First-principles data

| formula | system | method | remark | result | measured |
|---|---|---|---|---|---|
| CaSi<sub>2</sub>/ZnO (000-1) interface | - | DFT-r2SCAN | - | interface energy -2.82 J/m² | - |
| MoNi<sub>3</sub>/6H-SiC (000-1) interface | - | r²SCAN with HSE06 band edges | this method failed its lab check | electron barrier 1.42 eV; hole barrier 1.49 eV | - |
| Pd (110)/monolayer HfSe<sub>2</sub> junction | - | r²SCAN+rVV10 with HSE06 band edges | this method failed a lab check: a barrier's change between two contacts, against spectra | electron barrier 0.403 eV; hole barrier 0.733 eV | - |
| amorphous HfO<sub>2</sub> with a crystalline W<sub>3</sub>TiN<sub>4</sub> overlayer, with 4.5 interfacial O atoms per nm² | - | r²SCAN with HSE06 band edges | a learned potential made the glass; doubtful | hole barrier 3.351 eV | - |
| film of amorphous B<sub>2</sub>O<sub>3</sub> on monolayer WS<sub>2</sub> | - | DFT-r2SCAN | a learned potential made the glass; this method failed its lab check | insulator density 1.553 g/cm³; insulator's optical permittivity 1.930 | - |
| film of InGaAs<sub>2</sub> (112) (P-4m2) [zincblende (110)] on AgInSe<sub>2</sub> (110) (I-42d), lattice match 2 | - | r²SCAN+rVV10 | not checked against measurements | valence offset (film less substrate) 0.37 eV; conduction offset (film less substrate) 0.26 eV | - |
| Cu(111) on ZnF2(110) (rutile structure) | - | r²SCAN+rVV10 with HSE06 band edges | - | electron barrier 1.38 eV | - |
| film of amorphous La<sub>0.9</sub>Al<sub>0.1</sub>O<sub>1.5</sub> on 3C-SiC | - | dielectric-dependent PBE0 | a learned potential made the glass; this method failed its lab check | computed insulator gap 5.279 eV | - |
| TiSi<sub>2</sub> (001) (Cmcm) contact to CuInSe<sub>2</sub> (110) (I-42d) | - | r²SCAN+rVV10 with HSE06 band edges | this method failed a lab check: a barrier's change between two metals on one substrate | electron barrier -0.39 eV; hole barrier 1.14 eV | - |
| CuAlO<sub>2</sub> (01-12) (R-3m) deposited on CuAlTe<sub>2</sub> (110) (I-42d) | - | r²SCAN+rVV10 | - | work of separation 0.76 J/m²; shortest distance across 1.85 Å; interface dipole -1.07 eV | - |
| Ti<sub>3</sub>SiC<sub>2</sub>/GaN (0001) interface | - | r²SCAN with HSE06 band edges | this method failed its lab check | electron barrier 2.09 eV; hole barrier 1.06 eV | Ti3SiC2 on GaN: Schottky barrier for holes = 0.7 eV (p-type; sputtered Ti-Si-C film annealed at 1073 K to form Ti3SiC2, current-voltage) |
| MgO (100) (Fm-3m) deposited on In<sub>4</sub>Se<sub>3</sub> (010) (Pnnm) | - | r²SCAN+rVV10 | - | work of separation 0.24 J/m²; shortest distance across 2.84 Å; interface dipole -0.74 eV | - |
| a-SiO<sub>2</sub>/mostly crystalline HfO<sub>2</sub> interface with a 75/25 Dy/Ce mixed-oxide layer | - | r²SCAN with HSE06's opening | a learned potential made the glass; 4f levels left out | computed slab gap 2.946 eV | - |
| Ge in place of Si at the interface of Al(001) on Si(001) | 0.42×10¹⁴ per cm² | DFT-r2SCAN | the contact is strongly strained; an idealized interface; this method failed its lab check | segregation energy (from the interior of Si) -0.19 eV | - |
| film of TaON (11-1) (P2<sub>1</sub>/c) on AgI (100) (F-43m) | - | r²SCAN+rVV10 with HSE06 band edges | - | valence offset (film less substrate) -1.57 eV; conduction offset (film less substrate) -0.77 eV | - |
| YF<sub>3</sub> (010) (Pnma) deposited on Mo<sub>2</sub>N (001) (I4<sub>1</sub>/amd) | - | r²SCAN+rVV10 | an idealized interface; this method failed its lab check | inverse interface capacitance with frozen ions -1.0 m²/F; added equivalent oxide thickness with frozen ions -0.4 Å | - |